Calculated properties

Crystal & Space group & Theory & Result \\
\hline
In₂ClF & P2₁/m & r²SCAN+rVV10 & number of electrons in occupied 2p states per F atom 5.6; band center ε_2p − E_VBM of occupied F states -6.39 eV \\
Zr₂Zn₁₆Ga & R3m & r2SCAN & number of electrons in occupied 4d states per Zr atom 3.8; band center ε_4d − EF of occupied Zr states -2.15 eV; number of electrons in occupied 3d states per Zn atom 10; band center ε_3d − EF of occupied Zn states -8.18 eV; number of electrons in occupied 4s states per Ga atom 1.6; band center ε_4s − EF of occupied Ga states -7.13 eV \\
Sc₄TiRh₅ & P4/mmm & r2SCAN & number of electrons in occupied 3d states per Sc atom 1.8; band center ε_3d − EF of occupied Sc states -2.84 eV; number of electrons in occupied 3d states per Ti atom 2.7; band center ε_3d − EF of occupied Ti states -2.92 eV; number of electrons in occupied 4d states per Rh atom 8.4; band center ε_4d − EF of occupied Rh states -3.16 eV \\
ScIrZnGa & F-43m & r2SCAN & number of electrons in occupied 3d states per Sc atom 2.2; band center ε_3d − EF of occupied Sc states -2.48 eV; number of electrons in occupied 5d states per Ir atom 8.2; band center ε_5d − EF of occupied Ir states -2.64 eV; number of electrons in occupied 3d states per Zn atom 9.9; band center ε_3d − EF of occupied Zn states -7.46 eV \\
CsLu(SeO₄)₂ & P-3 & r2SCAN & number of electrons in occupied 4p states per Se atom 1.4; band center ε_4p − E_VBM of occupied Se states -5.10 eV; number of electrons in occupied 2p states per O atom 4.9; band center ε_2p − E_VBM of occupied O states -1.87 eV \\
Sr₂GaRuO₆ & Fm-3m & r2SCAN & number of electrons in occupied 4s states per Ga atom 0.4; band center ε_4s − E_VBM of occupied Ga states -7.53 eV; number of electrons in occupied 4p states per Ga atom 0.7; band center ε_4p − E_VBM of occupied Ga states -5.07 eV; number of electrons in occupied 4d states per Ru atom 5.6; band center ε_4d − E_VBM of occupied Ru states -4.53 eV \\
Nb₆Fe₇ μ phase & - & r2SCAN & number of electrons in occupied 4d states per Nb atom 4.3; band center ε_4d − EF of occupied Nb states -2.14 eV; number of electrons in occupied 3d states per Fe atom 6.7; band center ε_3d − EF of occupied Fe states -2.58 eV \\
MnCoAs & P-62m & r2SCAN & number of electrons in occupied 4p states per As atom 4.0; band center ε_4p − EF of occupied As states -5.28 eV \\
Y₆PtP₂Se₃ & C2/m & r2SCAN & number of electrons in occupied 4d states per Y atom 2.0; number of electrons in occupied 5d states per Pt atom 9.0; band center ε_5d − EF of occupied Pt states -3.71 eV; number of electrons in occupied 3p states per P atom 4.0; band center ε_3p − EF of occupied P states -3.20 eV; number of electrons in occupied 4p states per Se atom 4.7 \\
Ti8VBi2 & C2/m & r2SCAN & number of electrons in occupied 6p states per Bi atom 3.8; band center ε_6p − EF of occupied Bi states -3.89 eV \\
TlNpSnCl₆ & P-31c & r²SCAN+U & number of electrons in occupied 6s states per Tl atom 2.0; band center ε_6s − E_VBM of occupied Tl states -4.21 eV; number of electrons in occupied 6p states per Tl atom 0.6; number of electrons in occupied 6d states per Np atom 1.6; number of electrons in occupied 5f states per Np atom 4.2; band center ε_5f − E_VBM of occupied Np states -0.31 eV \\
Tl₂PdICl₃ & Amm2 & r²SCAN+rVV10 & number of electrons in occupied 6s states per Tl atom 2.0; band center ε_6s − E_VBM of occupied Tl states -3.78 eV; number of electrons in occupied 6p states per Tl atom 0.8; number of electrons in occupied 4d states per Pd atom 8.9; band center ε_4d − E_VBM of occupied Pd states -2.10 eV; number of electrons in occupied 5p states per I atom 5.1 \\
Cs₃CeCu₂Br₉ & P-3m1 & r²SCAN+rVV10 & number of electrons in occupied 5p states per Cs atom 6.0; band center ε_5p − EF of occupied Cs states -7.98 eV; number of electrons in occupied 5d states per Ce atom 1.8; number of electrons in occupied 4f states per Ce atom 1.4; band center ε_4f − EF of occupied Ce states -0.41 eV; number of electrons in occupied 3d states per Cu atom 9.6 \\
Rb₂KAu₃As₂ & R-3m & r²SCAN+rVV10 & number of electrons in occupied 4p states per Rb atom 6.0; band center ε_4p − E_VBM of occupied Rb states -11.56 eV; number of electrons in occupied 3p states per K atom 6.0; band center ε_3p − E_VBM of occupied K states -15.03 eV; number of electrons in occupied 5d states per Au atom 9.7; band center ε_5d − E_VBM of occupied Au states -3.56 eV \\
Na₃BaSr₂BiAs₂ & Amm2 & r²SCAN+rVV10 & number of electrons in occupied 4s states per As atom 1.8; band center ε_4s − E_VBM of occupied As states -9.28 eV; number of electrons in occupied 4p states per As atom 4.9; band center ε_4p − E_VBM of occupied As states -1.22 eV \\
Ba₂ScSb₂ & Ibam & r²SCAN+rVV10 & number of electrons in occupied 5p states per Sb atom 4.6; band center ε_5p − EF of occupied Sb states -2.51 eV \\
Nb2PtAl3 & P63/mmc & r2SCAN & number of electrons in occupied 4d states per Nb atom 4.3; band center ε_4d − EF of occupied Nb states -1.88 eV; number of electrons in occupied 5d states per Pt atom 8.9; band center ε_5d − EF of occupied Pt states -4.47 eV; number of electrons in occupied 3p states per Al atom 2.3; band center ε_3p − EF of occupied Al states -3.82 eV \\
metamunirite (sodium metavanadate) & - & r2SCAN & number of electrons in occupied 3d states per V atom 2.9; band center ε_3d − E_VBM of occupied V states -2.75 eV; number of electrons in occupied 2p states per O atom 4.8; band center ε_2p − E_VBM of occupied O states -1.76 eV \\
CeRu₄B₄ & I4₁/acd & r2SCAN & number of electrons in occupied 5d states per Ce atom 2.3; band center ε_5d − EF of occupied Ce states -3.10 eV; number of electrons in occupied 4f states per Ce atom 1.0; band center ε_4f − EF of occupied Ce states -1.02 eV; number of electrons in occupied 4d states per Ru atom 7.1; band center ε_4d − EF of occupied Ru states -2.87 eV \\
Sc₂Ni₂In & P4/mbm & r2SCAN & number of electrons in occupied 5p states per In atom 2.6; band center ε_5p − EF of occupied In states -2.65 eV \\
PuBr₂Cl₆ & C2/c & r²SCAN+rVV10 & number of electrons in occupied 6d states per Pu atom 2.2; number of electrons in occupied 5f states per Pu atom 4.9; band center ε_5f − E_VBM of occupied Pu states -1.68 eV; number of electrons in occupied 4p states per Br atom 4.9; band center ε_4p − E_VBM of occupied Br states -1.82 eV; number of electrons in occupied 3p states per Cl atom 5.2 \\
Ti₂Mn₂RhIrGa₂ & P-4m2 & r2SCAN & number of electrons in occupied 3d states per Ti atom 2.9; band center ε_3d − E_VBM of occupied Ti states -2.31 eV; number of electrons in occupied 3d states per Mn atom 5.6; band center ε_3d − E_VBM of occupied Mn states -3.03 eV; number of electrons in occupied 4d states per Rh atom 8.3; band center ε_4d − E_VBM of occupied Rh states -3.21 eV \\
V₆GaAl & Pm-3 & r2SCAN & number of electrons in occupied 3p states per Al atom 2.6; band center ε_3p − EF of occupied Al states -2.67 eV \\
LaIrCN & P4/nmm & r2SCAN & number of electrons in occupied 5d states per La atom 1.8; band center ε_5d − EF of occupied La states -3.73 eV; number of electrons in occupied 4f states per La atom 0.2; band center ε_4f − EF of occupied La states -2.84 eV; number of electrons in occupied 5d states per Ir atom 7.8; band center ε_5d − EF of occupied Ir states -3.84 eV \\
Hf₃NbC₂N₂ & R-3m & r2SCAN & number of electrons in occupied 2p states per N atom 4.2; band center ε_2p − EF of occupied N states -5.63 eV \\
CuGaAl₆ & P4/mmm & r2SCAN & number of electrons in occupied 3p states per Al atom 2.1; band center ε_3p − EF of occupied Al states -4.65 eV \\
BaV₂O₆ (barium metavanadate) & P2₁/c & r2SCAN & number of electrons in occupied 5p states per Ba atom 5.9; band center ε_5p − E_VBM of occupied Ba states -10.20 eV; number of electrons in occupied 3d states per V atom 2.9; band center ε_3d − E_VBM of occupied V states -3.28 eV; number of electrons in occupied 2p states per O atom 4.8; band center ε_2p − E_VBM of occupied O states -2.17 eV \\
Sr₂Zn₂Al & Immm & r2SCAN & number of electrons in occupied 3d states per Zn atom 10; band center ε_3d − EF of occupied Zn states -7.43 eV; number of electrons in occupied 3p states per Al atom 3.6; band center ε_3p − EF of occupied Al states -1.92 eV \\
Sc₂CoGe₃ & Cm & r2SCAN & number of electrons in occupied 4p states per Ge atom 2.9; band center ε_4p − EF of occupied Ge states -3.50 eV \\
Fr4BrCl3 & Cmmm & r²SCAN+rVV10 & number of electrons in occupied 4p states per Br atom 5.8; band center ε_4p − E_VBM of occupied Br states -0.20 eV; number of electrons in occupied 3p states per Cl atom 5.8; band center ε_3p − E_VBM of occupied Cl states -0.53 eV \\
CrMoTe₄ & P1 & r²SCAN+rVV10 & number of electrons in occupied 3d states per Cr atom 5.0; band center ε_3d − EF of occupied Cr states -2.08 eV; number of electrons in occupied 4d states per Mo atom 5.3; band center ε_4d − EF of occupied Mo states -2.45 eV; number of electrons in occupied 5s states per Te atom 1.8; band center ε_5s − EF of occupied Te states -11.28 eV \\
Ba₃Pd & Pnma & r2SCAN & number of electrons in occupied 5p states per Ba atom 6.0; band center ε_5p − EF of occupied Ba states -14.49 eV; number of electrons in occupied 4d states per Pd atom 9.7; band center ε_4d − EF of occupied Pd states -2.76 eV \\